Relaxed structures from a DFT study of a free-standing (110) film of 4 cation layers cut from non-polar orthorhombic (Pbcn) ZrO2; indexed on a 5.0 × 5.6 × 5.2 Å cell, with 3 H2O taken up on each face per 39 Å² cell

They can include metastable forms, forms that only their symmetry keeps from distorting, and reference structures, such as a clean host or a free molecule. Many lattices were held, and may come from another functional. Learned potentials proposed many of the starting structures, and made any amorphous part.

A film (12 H, 38 O and 16 Zr atoms), relaxed in r2SCAN+rVV10:
66
Lattice="5.183 0 0 0 7.5377 0 0 0 31.6" pbc="T T F"
H 3.569 2.092 6.98
H 4.725 6.488 7.126
H 2.718 7.535 7.706
O 3.257 1.677 7.787
O 2.538 6.56 7.793
H 1.526 6.46 7.857
O 5.16 6.406 7.98
H 1.798 4.103 8.462
H 0.436 0.601 8.607
O 2.408 4.156 9.206
O 0.485 1.275 9.31
Zr 3.808 5.915 9.569
Zr 3.769 2.248 9.697
O 4.875 4.014 9.707
O 3.079 0.248 10.171
O 0.405 6.281 10.642
Zr 1.136 4.168 11.143
Zr 1.199 0.513 11.24
O 2.445 2.487 11.339
O 5.061 2.174 11.533
O 2.914 5.368 11.454
O 2.463 0.274 12.895
O 0.31 4.686 12.9
O 5.041 0.029 13.103
Zr 3.733 2.004 13.166
Zr 3.736 5.874 13.264
O 2.938 3.828 13.718
O 0.35 2.295 14.291
Zr 1.158 0.235 14.733
Zr 1.125 4.111 14.839
O 2.42 6.06 14.906
O 2.921 1.429 15.088
O 5.017 5.817 15.115
O 0.33 0.737 16.513
O 2.426 3.887 16.485
O 5.011 3.644 16.695
Zr 3.717 5.593 16.762
Zr 3.749 1.932 16.868
O 2.943 7.409 17.311
O 0.347 5.876 17.884
Zr 1.145 3.83 18.336
Zr 1.142 0.162 18.434
O 2.45 2.137 18.497
O 5.054 1.891 18.705
O 2.902 5.017 18.7
O 0.323 4.333 20.146
O 2.471 7.53 20.066
O 5.038 7.216 20.262
Zr 3.792 1.652 20.361
Zr 3.729 5.535 20.458
O 2.999 3.422 20.961
O 0.49 1.916 21.429
O 2.285 5.688 21.893
Zr 1.18 7.454 21.903
Zr 1.218 3.786 22.032
O 3.078 0.89 22.291
O 5.002 5.545 22.394
H 3.028 1.564 22.993
H 4.39 5.597 23.138
O 2.569 3.294 23.621
H 4.118 3.24 23.743
O 0.668 0.487 23.813
O 5.13 3.14 23.806
H 0.127 2.165 23.894
H 2.134 3.211 24.474
H 0.976 0.07 24.62
